V4W4Mo3 (space group I4/mmm) by DFT-r2SCAN -> nearest neighbours (V–V) 2.64 Å, nearest neighbours (V–Mo) 2.67 Å, nearest neighbours (V–W) 2.67 Å, nearest neighbours (W–Mo) 2.70 Å
C25H25BrO5 (space group P1) by r2SCAN+rVV10 -> nearest neighbours (C–H) 1.08 Å, nearest neighbours (C–O) 1.21 Å, nearest neighbours (C–C) 1.33 Å, nearest neighbours (C–Br) 1.90 Å
Bi2YLa (space group No. 166) by r2SCAN+rVV10 -> nearest neighbours (Y–Bi) 3.18 Å, nearest neighbours (La–Bi) 3.29 Å
Ir5CoV4 (space group No. 123) by DFT-r2SCAN -> nearest neighbours (Co–Ir) 2.62 Å, nearest neighbours (V–Ir) 2.63 Å
GaCo2La2C (space group No. 71) by DFT-r2SCAN -> nearest neighbours (Co–C) 1.77 Å, nearest neighbours (Co–Ga) 2.44 Å, nearest neighbours (La–C) 2.71 Å
Np2NaCs3Te6 (space group No. 12) by r2SCAN+rVV10 -> nearest neighbours (Np–Te) 3.07 Å, nearest neighbours (Na–Te) 3.24 Å, nearest neighbours (Cs–Te) 3.71 Å
Zn6PtMg2 (space group No. 164) by DFT-r2SCAN -> nearest neighbours (Zn–Zn) 2.50 Å, nearest neighbours (Pt–Zn) 2.60 Å, nearest neighbours (Mg–Pt) 2.99 Å
Al2Ga2Ca (space group No. 139) by DFT-r2SCAN -> nearest neighbours (Ga–Ga) 2.47 Å, nearest neighbours (Ga–Al) 2.60 Å, nearest neighbours (Ca–Ga) 3.24 Å
ZnFe3Hf4 (space group No. 123) by DFT-r2SCAN -> nearest neighbours (Hf–Fe) 2.69 Å, nearest neighbours (Hf–Zn) 2.85 Å
Ir2Sc3Y2 (space group No. 12) by DFT-r2SCAN -> nearest neighbours (Sc–Ir) 2.70 Å, nearest neighbours (Y–Ir) 2.89 Å
LiMnPu2O8 (space group Cmmm) by r2SCAN+U -> nearest neighbours (Mn–O) 1.86 Å, nearest neighbours (Pu–O) 1.90 Å, nearest neighbours (Li–O) 1.96 Å
GaAu5Cu2 (space group No. 139) by DFT-r2SCAN -> nearest neighbours (Au–Au) 2.80 Å, nearest neighbours (Au–Ga) 2.80 Å, nearest neighbours (Cu–Au) 2.80 Å
Cs4RbAg3F12 (space group I4/mmm) by DFT-r2SCAN -> nearest neighbours (Ag–F) 1.99 Å, nearest neighbours (Rb–F) 2.54 Å, nearest neighbours (Cs–F) 3.23 Å
Pt2SrSi2 (space group No. 129) by DFT-r2SCAN -> nearest neighbours (Pt–Si) 2.47 Å, nearest neighbours (Sr–Si) 3.25 Å
CuPd7Sb2 (space group No. 139) by DFT-r2SCAN -> nearest neighbours (Pd–Sb) 2.63 Å, nearest neighbours (Pd–Cu) 2.73 Å, nearest neighbours (Pd–Pd) 2.73 Å
Pd2AgCs3F9 (space group No. 164) by DFT-r2SCAN -> nearest neighbours (Pd–F) 2.12 Å, nearest neighbours (Ag–F) 2.30 Å, nearest neighbours (Cs–F) 3.09 Å
Ti8C5 (space group R-3m) by DFT-r2SCAN -> nearest neighbours (Ti–C) 2.07 Å
BiLa4PTe2 (space group No. 10) by r2SCAN+rVV10 -> nearest neighbours (La–P) 3.03 Å, nearest neighbours (La–Bi) 3.20 Å, nearest neighbours (La–Te) 3.21 Å
BaSc2Pt2 (space group I4/mmm) by DFT-r2SCAN -> nearest neighbours (Sc–Pt) 2.73 Å, nearest neighbours (Ba–Pt) 3.52 Å
Al3PtZr3 (space group No. 63) by DFT-r2SCAN -> nearest neighbours (Pt–Al) 2.45 Å, nearest neighbours (Al–Al) 2.55 Å, nearest neighbours (Zr–Al) 2.85 Å
CoSrGe (space group No. 62) by DFT-r2SCAN -> nearest neighbours (Co–Ge) 2.35 Å, nearest neighbours (Sr–Co) 3.02 Å
PaKRb2Cl8 (space group No. 10) by r2SCAN+rVV10 -> nearest neighbours (Pa–Cl) 2.55 Å, nearest neighbours (Rb–Cl) 3.07 Å, nearest neighbours (K–Cl) 3.15 Å
AgAu2InTe4 (space group I-42m) by r2SCAN+rVV10 -> nearest neighbours (Au–Te) 2.69 Å, nearest neighbours (Ag–Te) 2.72 Å, nearest neighbours (In–Te) 2.81 Å
AlGa2Pt4Sr (space group No. 166) by DFT-r2SCAN -> nearest neighbours (Pt–Al) 2.44 Å, nearest neighbours (Pt–Ga) 2.49 Å, nearest neighbours (Sr–Pt) 3.28 Å